- one Ta atom on free-standing monolayer 1H-WSe2 with a vacancy of one W and all its six Se neighbours, at the transition state for passing through: r2SCAN+rVV10 distance from the sheet's mid-plane 0.43 Å, Bader charge of Ta 0.87 e, Hirshfeld moment of Ta 0.18 μB, net spin moment 1 μB, shortest Ta-W distance 2.93 Å, deformation energy of the sheet 1.71 eV
- amorphous In-Ga-O with In:Ga = 1:2, O atom (bonded to 1 In and 3 Ga; to 3 Ga without the defect; 3.36 Å from the defect) at an O vacancy (charge 0; the missing O was bonded to 1 In and 3 Ga; nearest metals In at 1.8 Å, Ga at 1.9 Å, Ga at 2.3 Å, Ga at 2.3 Å and Ga at 3.2 Å): r²SCAN (remark: such values missed their lab check; a learned potential made the glass) quadrupole coupling C_Q of ¹⁷O 2.32 MHz, field-gradient asymmetry η 0.21
- Ru growth on the Ru(0001) surface by thermal ALD with Ru(acac)3/CH3CH2I/H2 cycles, doses: 10 Pa for 2 s then 100 Pa for 10 s then 100 Pa for 10 s, with 5 s purges, acac: acetylacetonate: a mean-field microkinetic model on rev-vdW-DF2 (worse than guessing on published processes) (remark: this model missed its lab check; the model has no sink for the precursor's carbon, so any that stays limits growth; by-products leave only because the model's crowding weakens their binding; self-limited growth, with solid C favoured) net Ru growth per cycle (200 °C) 0.23 atoms/nm², net Ru growth per cycle (300 °C) 0.39 atoms/nm², net Ru growth per cycle (400 °C) 0.41 atoms/nm²
- Nb5Cu4Si4 (I4/m), r2SCAN structure: HSE06 + Boltzmann transport with a constant relaxation time (remark: the same calculation in r2SCAN missed its lab check on Hall coefficients for a constant mean free path) ordinary weak-field Hall coefficient at 295 K (negative if electron-like) (field along a) 2.21 ×10⁻¹⁰ m³/C, ordinary weak-field Hall coefficient at 295 K (negative if electron-like) (field along c) -13.4 ×10⁻¹⁰ m³/C, ordinary weak-field Hall coefficient at 295 K (negative if electron-like) (averaged over directions) -2.99 ×10⁻¹⁰ m³/C
- amorphous phase of In-Ga-Zn-O with 3:1:2 cation stoichiometry, O atom (bonded to 1 In and 2 Zn; to 1 In and 3 Zn without the defect; 1.54 Å from the defect) at an O vacancy holding two H (charge +2; as one H on metal and a hydroxyl; the missing O was bonded to 1 In, 1 Ga and 2 Zn; nearest metals Zn at 1.7 Å, Ga at 2.0 Å, Zn at 2.1 Å, In at 3.0 Å and Ga at 3.4 Å): HSE06 on r2SCAN geometries (remark: such values missed their lab check; a learned potential made the glass; includes a lasting rearrangement of the glass) quadrupole coupling C_Q of ¹⁷O 3.57 MHz
- surface reaction Ti(CH3C(CH2)CH3)Br3(ads) → TiBr3(ads) + CH3C(CH2)CH3(ads) on Al-terminated Al3Ti(110): harmonic transition-state theory on rev-vdW-DF2 (remark: this method missed its lab check on barriers) log10 of the forward rate constant in s⁻¹ (200 °C) 8.2, log10 of the forward rate constant in s⁻¹ (300 °C) 9.1, log10 of the forward rate constant in s⁻¹ (400 °C) 9.7
- a-InGaZnO4, O atom (bonded to 1 In, 1 Ga and 1 Zn; 2.97 Å from the defect) at an O vacancy holding one H (charge -1; as H on metal; the missing O was bonded to 2 Ga and 2 Zn; nearest metals Zn at 2.0 Å, Ga at 2.0 Å, Zn at 2.0 Å, Ga at 2.4 Å and Zn at 3.3 Å): LAK on r2SCAN geometries (remark: such values missed their lab check; a learned potential made the glass; metals trap two of the electrons, and in HSE06 such forms are almost never as stable as charge +1) quadrupole coupling C_Q of ¹⁷O 4.48 MHz
- zinc-blende GaAs (F-43m), Si on Ga's site, charge +1, no free-carrier scattering: r2SCAN + T-matrix and Boltzmann transport (remark: this method missed its lab check on dopants that give free carriers; the defect's scattering is probably a little low) lattice thermal conductivity at 300 K (1e17 defects/cm³) 42.6 W/(m K), lattice thermal conductivity at 300 K (1e18 defects/cm³) 42.4 W/(m K), lattice thermal conductivity at 300 K (1e19 defects/cm³) 41.3 W/(m K), lattice thermal conductivity at 300 K (1e20 defects/cm³) 34.8 W/(m K), lattice thermal conductivity at 300 K (1e21 defects/cm³) 20.5 W/(m K)
- reaction Mo(N(CH3)2)4(NH)* → Mo(HN(CH3)2)(N(CH3)2)3N* on Mo/N-terminated β-Mo2N(001): harmonic transition-state theory on rev-vdW-DF2 (remark: this method missed its lab check on barriers) log10 of the forward rate constant in s⁻¹ (200 °C) -2.2, log10 of the forward rate constant in s⁻¹ (300 °C) 0.4, log10 of the forward rate constant in s⁻¹ (400 °C) 2.2, log10 of the backward rate constant in s⁻¹ (300 °C) 6.0
- wurtzite aluminium nitride, silicon replacing nitrogen, defect charge +2, electron spin 3/2, point symmetry close to C_3v: HSE (remark: such values missed their lab check; not corrected for spin contamination; values under 150 MHz may be the supercell's) zero-field splitting D (spin-spin part only) -76 MHz, size of the zero-field splitting E (spin-spin part only) 0.00 MHz
- amorphous phase of In-Ga-Zn-O with 1:2:1 cation stoichiometry, O atom (of a hydroxyl; neighbours In at 2.12 Å (which has 6 O), In at 2.31 Å (6 O); H at 0.967 Å; 0.97 Å from the defect) at interstitial H (charge +1; as a hydroxyl; nearest metals In at 2.7 Å, Ga at 2.9 Å, In at 2.9 Å, Ga at 3.2 Å and Ga at 3.3 Å): LAK ΔSCF on r2SCAN geometries (remark: a learned potential made the glass; includes a lasting rearrangement of the glass; without the cell's charged background, about 0.2 eV higher per unit of positive charge) core-level O 1s binding-energy shift (relative to its element's mean in the defect-free film) 1.04 eV
- TiN(111) with NH adsorbed at full coverage in the would-be N positions of the next layer, butanethiol adsorbed, 0.93 nm² surface unit cell: transition-state theory on r2SCAN+rVV10 (remark: not checked against measurements) Arrhenius activation energy of molecular desorption (250 °C) 0.50 eV, log10 of the prefactor of molecular desorption in s⁻¹ (250 °C) 17.2, log10 of the rate constant of molecular desorption in s⁻¹ (150 °C) 11.2, log10 of the rate constant of molecular desorption in s⁻¹ (250 °C) 12.4, log10 of the rate constant of molecular desorption in s⁻¹ (350 °C) 13.1
- adsorbate-free Cu (111) facet, C atom (bonded to 2 H and 2 C) of intact adsorbed CpH, at a coverage of 1.14/nm²: RPBE ΔSCF on r2SCAN+rVV10 geometries (remark: its lab check passed, but had no case like this) core-level C 1s binding energy (from the Fermi level, calibrated to one measured line) 284.96 eV
- amorphous HfO2 bearing 6.7 OH groups per square nanometer, surface Hf atom (bonded to 6 O, and to O of the adsorbate; 3.1 Å below the adsorbate-free surface's top heavy atom) beside the adsorbed product of the step O-HfCl3* + H2O → O-HfCl2(OH)* + HCl (earlier: HfCl4 binds at O-H and loses Cl as HCl), at a coverage of 0.84/nm²: PBEsol ΔSCF on r2SCAN+rVV10 geometries (remark: its lab check passed, but had no case like this; one small patch, and a learned potential made the glass; its calibration, in a metal, may not carry over; the product may have lower forms; less sure for a transition metal in a compound) core-level Hf 4f7/2 binding energy (from the vacuum level of the adsorbate-free surface, calibrated to one measured line) 20.74 eV
- Al3Sc (scandium trialuminide) (Pm-3m), free-standing 1.18 nm thick (111) film, thickness: 5 atomic layers, adsorbate: O (ordered, top side only), coverage: 3.5 atoms/nm²: RPBE on rescaled r2SCAN geometries density of states at the Fermi level (per atom of the conductor) 0.365 states/(eV atom)
- 4H-carborundum, magnesium replacing silicon, 4H polytype, charge +1, spin 3/2, on the quasi-cubic site of Si, about C3v symmetry, nucleus: Mg with 4 C at 2.11 to 2.16 Å, part of the defect, 2.11 Å from the atom with the most spin: DD-PBE0 on HSE06 geometries quadrupole coupling eQVzz/h of ²⁵Mg 2.76 MHz, net spin on the atom (in its Voronoi cell) 0.144 electrons
- polar Pca2₁ phase of Hf0.5Zr0.5O2 with 6.25 cat.% Gd and compensating vacancies on 1.56% of O sites, (111) film with εxx = εyy = -3% in the film plane, one Hf15Zr15Gd2O63 SQS supercell, homogeneous reversal via space group Pbcm, O atoms traversing the cation planes: r2SCAN+rVV10 (remark: 4f levels left out) volume per cation site (at the transition state) 32.37 Å³, calculated band gap (at the transition state) 3.84 eV
- triclinic iridium ditelluride (P-1), r²SCAN geometry, a < b < c setting: PBEsol + Boltzmann transport with a constant mean free path (remark: the same calculation in r2SCAN missed its lab check; without dispersion, so weakly bound layers or chains may lie too far apart; the mean Hall coefficient's sign depends on the scattering that is assumed; so anisotropic that a polycrystal's value can lie far from the mean) ordinary weak-field Hall coefficient at 295 K (negative if electron-like) (averaged over directions) 3.39 ×10⁻¹⁰ m³/C
- amorphous In-Zn oxide (In:Zn = 2:1), In atom (bonded to 4 O; to 5 O without the defect; 2.13 Å from the defect) at an O vacancy (charge 0; the missing O was bonded to 3 In; nearest metals In at 1.4 Å, In at 2.1 Å, In at 2.4 Å, In at 3.3 Å and In at 3.3 Å): LAK on r2SCAN geometries (remark: such values missed their lab check, which had only other elements; a learned potential made the glass; the sign means little, as η is near 1) quadrupole coupling C_Q of ¹¹⁵In -129 MHz
- SiH(NMe2)3 adsorbed on a free sheet of graphene, adsorbed without dissociation, 0.77/nm²: r2SCAN+rVV10 net Bader charge on the adsorbate 0.00 e, work function change on adsorption 0.14 eV
- monoclinic zirconium(IV) oxide (P2_1/c), rhenium replacing zirconium, overall spin moment 2 μB when the defect charge is +1, 3 μB when it is 0: DD-r2SCAN (remark: a lower electronic state was found; such barriers missed their lab check, and real ones can be far lower) Marcus capture barrier (electron capture at charge +1) 0.24 eV
- aqueous conversion of [La(H2O)9]³⁺ (tricapped trigonal prismatic, singlet) to [La(H2O)8]³⁺ (square antiprismatic, singlet), balancing H2O in the liquid state: r2SCAN-D4/SMD//B3LYP-D4 with no outer waters (remark: not checked against measurements) standard Gibbs energy change at 25 °C 10.3 kJ/mol
- bilayer WS2 (0° twist, sliding from AbA BcB to AbA CaC), strain: -1% biaxial, stacking order: bottom → top, anions: uppercase: LDA (remark: not checked against measurements) 2D elastic constant C11 of one layer 170.7 N/m, 2D elastic constant C12 of one layer 34.0 N/m
- hexagonal BaZrSe3 (P63/mmc), r2SCAN structure: r2SCAN + Boltzmann transport with a constant relaxation time (remark: this method missed its lab check on Hall coefficients for a constant mean free path; without dispersion, so weakly bound layers or chains may lie too far apart; its Fermi surface is small, so slight doping could change this greatly; it has a gap, or nearly one, in some functional, so may be no metal; the mean Hall coefficient's sign depends on the scattering that is assumed; may not be converged) ordinary weak-field Hall coefficient at 295 K (negative if electron-like) (field along a) -1630 ×10⁻¹⁰ m³/C, ordinary weak-field Hall coefficient at 295 K (negative if electron-like) (field along c) -1720 ×10⁻¹⁰ m³/C, ordinary weak-field Hall coefficient at 295 K (negative if electron-like) (averaged over directions) -1660 ×10⁻¹⁰ m³/C
- SiH(ads) → H(ads) + Si(ads) over Rh(111) at 7.0 nm⁻² SiCl precoverage, 1.01 nm² surface supercell: r2SCAN+rVV10//rev-vdW-DF2 (remark: not checked against measurements; the slab's lower magnetic state isn't used) reaction energy (each species adsorbed separately) 0.02 eV
- Ir ad-cluster of 6 atoms on Ir(111), lowest-energy structure lying parallel to the surface: r2SCAN+rVV10 shortest Ir-Ir distance within the cluster 2.56 Å, shortest distance to a surface Ir atom 2.55 Å, net Bader charge on the cluster -0.23 e, net Hirshfeld spin moment on the cluster 3.6 μB, adhesion energy against the free cluster frozen in this shape (positive if bound) 17.95 eV
- gaseous SiF3(NHMe), name: trifluoro(methylamino)silane: r2SCAN-D4//ωB97X-D3(BJ) (remark: not checked against measurements; the ion is at best metastable; a dipole-bound anion wouldn't show in this basis) adiabatic electron affinity -0.64 eV
- amorphous In-Ga-Zn oxide (In:Ga:Zn = 2:1:3), In atom (bonded to 5 O; 3.62 Å from the defect) at interstitial H (charge -1; as H on metal; nearest metals In at 1.8 Å, In at 2.5 Å, In at 2.9 Å, In at 3.2 Å and Zn at 3.3 Å): r²SCAN (remark: not checked against measurements; a learned potential made the glass; usually not the lowest form at this charge; without the cell's charged background, about 0.2 eV higher per unit of positive charge; with the core hole its sign may differ) initial-state In 1s binding-energy shift (relative to its element's mean in the defect-free film) -0.20 eV, initial-state In 1s binding-energy shift (relative to the same atom without the defect) -0.40 eV
- delafossite CoPdO2 (R-3m), r2SCAN structure: r2SCAN + spin-orbit coupling product ρλ of resistivity and mean free path (constant mean free path, along a) 15.5 ×10⁻¹⁶ Ω m², product ρλ of resistivity and mean free path (constant mean free path, along c) 4520 ×10⁻¹⁶ Ω m², product ρλ of resistivity and mean free path (constant mean free path, from the conductivity's mean over directions) 23.3 ×10⁻¹⁶ Ω m²
- an O vacancy near the interface of amorphous Al2O3 on amorphous InGaZn4O7, 1.0 Å into the amorphous InGaZn4O7 from interface 1: HSE (remark: one site in one model; a metastable level; the glass itself may hold the carrier; this method missed its lab check) transition level above valence band of amorphous InGaZn4O7 (+1/0) 1.88 eV
- N in place of one Ni atom 0.5 Å below the Ni/Si-terminated NiSi(111) surface, axes b < a < c, N relaxes off the site: BEEF-vdW on rescaled rev-vdW-DF2 geometries (remark: the same calculation in rev-vdW-DF2 missed its lab check on pure metals) substitution energy (N taken from gaseous NH3 minus 3/2 H2, Ni returned to ferromagnetic solid Ni) 0.77 eV, segregation energy (from the like site 4.0 Å deep, negative if this site is favored) -1.84 eV
- pair of neutral Sc and Lu atoms in vacuum, putative electronic ground state: scalar-relativistic r2SCAN highest occupied orbital energy (1.3 Å apart) -3.11 eV, highest occupied orbital energy (1.4 Å apart) -2.69 eV, highest occupied orbital energy (1.5 Å apart) -2.43 eV, highest occupied orbital energy (1.6 Å apart) -2.30 eV, highest occupied orbital energy (1.8 Å apart) -2.98 eV, highest occupied orbital energy (2 Å apart) -2.76 eV